1. NaLi2Cu3Ir2O12 (Pn-3): r2SCAN+U calculated density 6.74 g/cm3, decomposition energy (negative if stable) 16 meV atom⁻¹
2. ScGe3N5 (P21/m): r²SCAN theoretical Eg (direct) 2.02 eV
3. monoclinic Ru₃Si (P2₁/m): r²SCAN formation energy -0.29 eV atom⁻¹
4. hexagonal MoTcP₂ (P-6m2): PBEsol calculated density 7.63 g/cm3, decomposition energy (negative if stable) 52 meV atom⁻¹, Fermi-level density of states 0.44 per eV per atom
5. tetragonal Na₂CdSiO₄ (110) (I-42m): r²SCAN (remark: may be polar) surface energy 1.66 J m⁻²
6. tetragonal Tl₂RaGeTe₄ (P-42₁c): the RPA on the volume (on r2SCAN's orbitals) RPA equilibrium volume 35.60 A^3/atom
7. cubic Bi₂Ru₂O₇ (Fd-3m), double counting: following, bands: r2scan, kelvin: 600: r2SCAN+DMFT at 600 K minimum of the magnetic-ion character at the VBM and at the CBM (DMFT, 0 if gapless or if the gap is set by a wide band) 0.00 %, DMFT quasiparticle weight Z 0.52
8. tetragonal BaMn₂SbP (I4mm): r²SCAN largest atomic magnetic moment 3.87 μB, magnetic polarization J 0.00 T, min(E_non-FM) − EFM -392 meV per magnetic atom
9. monoclinic BaNiTe₃ (C2/m): r²SCAN cell volume per atom 31.1 A^3/atom
10. monoclinic Zn₂GaO₃(NO₃) (P2₁/c): PET-MAD, harmonic, on a structure that the potential relaxed and DFT didn't frequency of the softest zone-centre optic mode with a machine-learning interatomic potential (negative when imaginary) 58 cm-1, ω_max(Γ) (MLIP, no LO-TO splitting) 1583 cm-1, lowest cell-doubling zone-boundary phonon frequency (MLIP, imaginary modes shown as negative) 21 cm-1, MLIP minimum phonon frequency ω_min (negative if imaginary, otherwise 0) 0 cm-1, maximum phonon frequency (machine-learning potential) 1614 cm-1, average vibrational frequency calculated with a machine-learned force field 437 cm-1
11. GeSiN2S (P-1): r2SCAN+rVV10 formation energy -0.74 eV atom⁻¹
12. rhombohedral LiCa₃IrO₆ (R-3c): r²SCAN largest atomic magnetic moment 0.78 μB, magnetic polarization J 0.00 T
13. trigonal Al₃B₇O₁₂N₂ (P3m1): r²SCAN theoretical Eg (direct) 7.69 eV
14. Ta5PtC4 (P63/mmc): PBEsol calculated density 15.64 g/cm3, decomposition energy (negative if stable) 50 meV atom⁻¹, Fermi-level density of states 0.50 per eV per atom
15. scheelite-type ScVO₄ (I4₁/a): r²SCAN G-modulus 53 GPa, E 144 GPa
16. orthorhombic BaV₂Sb₂ (Pmm2): r²SCAN formation energy -0.51 eV atom⁻¹
17. Cu3In2Ga3P2S6 (I-42m): r2SCAN+rVV10 G-modulus 36 GPa, E 93 GPa
18. monoclinic CrTiF₈ (C2/c): r2SCAN+U+rVV10 (remark: the magnetic order is undecided) magnetic moment per atom 0.20 Bohr magnetons per atom
19. CrB4 (Pnnm): r²SCAN G-modulus 280.6 GPa, E 632 GPa
20. monoclinic GeBO₂ (C2): AFQMC on cohesion (with the RPA's size correction) auxiliary-field QMC cohesive energy E_coh 5.67 eV atom⁻¹, relative correlation contribution to the cohesive energy 31 %
21. monoclinic Ni₃O₄ (C2/m): r2SCAN+U calculated density 5.83 g/cm3, decomposition energy (negative if stable) 56 meV atom⁻¹, Fermi-level density of states 0.09 per eV per atom
22. rhombohedral LaSc(BH₄)₆ (R32): r2SCANh theoretical Eg (direct) 5.11 eV, calculated density 1.35 g/cm3, decomposition energy (negative if stable) 3 meV atom⁻¹
23. monoclinic PbTa₄O₁₁ (P2/c): r2SCANh formation energy -2.91 eV atom⁻¹
24. B1 SrSe, nonmagnetic calculation: r²SCAN G-modulus 30 GPa, E 73.5 GPa